DFT results

crystal  case  theory  remark  Nd dopant solution energy vs. hexagonal Nd₂O₃ taken in and monoclinic ZrO₂ expelled [eV per Nd]  unsigned change in vacuum-level step relative to the undoped film [eV]
unsupported (001) nanosheet comprising 6 cationic layers of m-ZrO₂ (P21/c)  2×1, no adsorbates, 2 Nd_Zr + 1 V_O / 54 Å², dopants mid-film  r2SCAN+rVV10  not checked against measurements; the doped film is only metastable; includes a rearrangement of a face  0.287  0.56